Computed values

| formula | symmetry | case | method | remark | energy of substitution [eV] |
|---|---|---|---|---|---|
| Mg$_3$Ge$_2$ | P4$_3$2$_1$2 | Si atom occupying a Ge lattice site (Si$_\text{Ge}$), 1 in 16 | GGA-PBEsol | - | 0.30 |
| magnetite (iron(II,III) oxide) | Fd$\bar{3}$m | Cl atom occupying a Fe lattice site (Cl$_\text{Fe}$) (4-fold site), 1 in 12 | HSE | doubtful: it includes the strain energy of another functional's geometry | 4.55 |
| Mo$_2$Se$_3$Te | P$\bar{6}$m2 | Cl atom occupying a Te lattice site (Cl$_\text{Te}$), 1 in 6 | DFT-LDA | doubtful: it includes the strain energy of another functional's geometry | -0.54 |
| LaInPo2 | Amm2 | Pb substituting for In, 1 in 6 | GGA-PBEsol | - | 0.52 |
| CaCu$_2$As$_2$ | P$\bar{3}$m1 | Si atom occupying an As lattice site (Si$_\text{As}$), 1 in 18 | GGA-PBEsol | - | 0.77 |
| Cr3C2 | Cmcm | Mn substituting for Cr (site 1 of 2), 1 in 18 | PET-OMat-S (machine-learned potential) | - | 0.11 |
| Ta$_5$NbAs$_3$P$_3$ | P3m1 | B atom occupying a P lattice site (B$_\text{P}$) (site 1 of 3), 1 in 9 | PET-MAD-S 1.6 (machine-learned potential) | - | 1.70 |
| B1 magnesium selenide | - | Be atom occupying a Mg lattice site (Be$_\text{Mg}$), 1 in 27 | r²SCAN | - | 2.28 |
| Ba$_5$Cr$_5$O$_{14}$ | P$\bar{3}$m1 | As atom occupying an O lattice site (As$_\text{O}$) (2-fold site), 1 in 14 | WC | not the ground state; doubtful: it includes the strain energy of another functional's geometry | 4.35 |
| YAgAl | P31m | Ni atom occupying an Ag lattice site (Ni$_\text{Ag}$) (next to 6 Al and 3 Y), 1 in 9 | r²SCAN | - | -0.69 |
| hexagonal tungsten disilicide | - | Pt atom occupying a W lattice site (Pt$_\text{W}$), 1 in 9 | r²SCAN | - | 2.21 |
| Ba$_4$Hf$_3$O$_{10}$ | I4/mmm | Sr atom occupying a Ba lattice site (Sr$_\text{Ba}$) (9-fold site), 1 in 8 | GGA-PBEsol | - | 0.10 |
| CoSn2 | I4/mcm | Ta substituting for Co, 1 in 8 | r²SCAN | - | 0.30 |
| Cu2HgSnTe4 | I-42m | Re substituting for Hg, 1 in 4 | GGA-PBEsol | doubtful: it includes the strain energy of another functional's geometry | 3.14 |
| SiO$_2$ (silica) | Cmc2$_1$ | N atom occupying an O lattice site (N$_\text{O}$) (site 2 of 5), 1 in 16 | SevenNet-l3i5 (machine-learned potential) | - | 5.37 |
| La9In3O2 | P-3m1 | Sn substituting for In (site 2 of 2), 1 in 6 | r²SCAN | - | -0.51 |
| La$_2$TaIr$_3$Si$_4$ | P$\bar{4}$m2 | Nb atom occupying a Ta lattice site (Nb$_\text{Ta}$), 1 in 4 | MS1 | doubtful: it includes the strain energy of another functional's geometry | -0.14 |
| KNbO3 | P4mm | Na substituting for K, 1 in 8 | r²SCAN | - | 0.31 |
| BaSi$_2$ (barium disilicide) | P4$_3$32 | Na atom occupying a Si lattice site (Na$_\text{Si}$), 1 in 16 | SevenNet-0+D3(BJ) (machine-learned potential) | - | 0.85 |
| Hf3Zr4TiN8 | R-3m | Cl substituting for N (next to 3 Hf and 3 Zr), 1 in 16 | HSE | - | 5.17 |
| Pd$_3$Al | P4/mbm | Au atom occupying a Pd lattice site (Au$_\text{Pd}$) (site 1 of 3), 1 in 24 | r²SCAN | doubtful: the cells may differ in a second way, such as a distortion that only some of them made, so their differences needn't come from the stated change | 0.25 |
| ZnTe | P6422 | C substituting for Zn, 1 in 12 | r²SCAN | - | 5.72 |
| ZrSe2 | P4/nmm | As substituting for Se (8-fold site), 1 in 16 | DFT-LDA | doubtful: it includes the strain energy of another functional's geometry | 0.87 |
| galena (PbS) | Fm-3m | Ru substituting for Pb, 1 in 16 | DFT-LDA | doubtful: it includes the strain energy of another functional's geometry | 2.82 |
| LaCoC | P4$_2$/mmc | Zr atom occupying a La lattice site (Zr$_\text{La}$), 1 in 8 | r²SCAN | - | -0.11 |
| Sb2Te3 | Fdd2 | Pb substituting for Sb, 1 in 12 | r²SCAN | doubtful: the cells may differ in a second way, such as a distortion that only some of them made, so their differences needn't come from the stated change | -0.57 |
| V$_5$S$_8$ (pentavanadium octasulfide) | C2/m | Mo atom occupying a vanadium lattice site (Mo$_\text{V}$) (site 2 of 3), 1 in 10 | vdW-DF2 | doubtful: it includes the strain energy of another functional's geometry | 0.24 |
| chalcopyrite magnesium silicon arsenide | - | Zn atom occupying a Si lattice site (Zn$_\text{Si}$), 1 in 10 | MACE-MPA-0 (machine-learned potential) | - | 0.63 |
| Ba2Ca2PBiO | I4mm | K substituting for Ba (6-fold site), 1 in 10 | r2SCAN+SOC | doubtful: it includes the strain energy of another functional's geometry | 1.50 |
| TaPd | P4/nmm | Pt atom occupying a Pd lattice site (Pt$_\text{Pd}$), 1 in 16 | r²SCAN | - | -0.69 |
| TiAu$_4$ | C2/m | As atom occupying an Au lattice site (As$_\text{Au}$), 1 in 24 | HSE | - | 1.02 |
| Nb$_5$Se$_4$ | I4/m | Au atom occupying a Nb lattice site (Au$_\text{Nb}$) (12-fold site), 1 in 15 | MACE-MPA-0 (machine-learned potential) | - | 1.42 |